First-principles data

According to rev-vdW-DF2, CH3N(CH2)CH2CH2N adsorbed on Co/Si-terminated CoSi2(110) has a shortest C-Si distance (adsorbate C, surface Si) of 1.96 Å, a shortest N-Co distance (adsorbate N, surface Co) of 2.12 Å, a shortest N-Si distance (adsorbate N, surface Si) of 1.75 Å, a length of the longest C-N bond within the adsorbed species of 1.50 Å and a d(C–C) in the adsorbate of 1.53 Å.

At the rev-vdW-DF2 level, CH3NC adsorbed at 15.3 Si nm⁻² precoverage on the Ni-terminated δ-Ni2Si(100) surface (axes b<a<c) (1.05 nm² cell) shows a shortest C-Si distance (adsorbate C, surface Si) of 1.86 Å, a shortest N-Si distance (adsorbate N, surface Si) of 1.86 Å, a length of the longest C-N bond within the adsorbed species of 1.47 Å and a d(C–H) in the adsorbate of 1.10 Å.

At the rev-vdW-DF2 level, CH3 adsorbed on Si-terminated PtSi(011) (axes b < a < c) precovered with 3.8 CH3 per nm² (1.58 nm² cell) shows a shortest C-Si distance (adsorbate C, surface Si) of 1.89 Å and a d(C–H) in the adsorbate of 1.10 Å.